First-principles data

silicon ditelluride (Pa$\bar{3}$); DFT-LDA (remark: doubtful: it includes the strain energy of another functional's geometry); energy relative to the 1T phase 120.0 meV per atom
PdSe2 (P63/mmc); HSE12 (remark: doubtful: it includes the strain energy of another functional's geometry); energy relative to the 1T phase 296.9 meV per atom
titanium ditelluride (Pa$\bar{3}$); HSE06+D3(BJ) (remark: doubtful: it includes the strain energy of another functional's geometry); energy relative to the 1T phase 126.6 meV per atom
platinum ditelluride (P6$_3$/mmc); RPA@r2SCAN; energy relative to the 1T phase 315.2 meV per atom
titanium(IV) sulfide (P6$_3$/mmc); RPA@r2SCAN; energy relative to the 1T phase 162.1 meV per atom
chromium disulfide (Fd$\bar{3}$m); SevenNet-l3i5 (machine-learned potential) (remark: doubtful: it includes the strain energy of another functional's geometry); energy relative to the 1T phase 2.54 meV per atom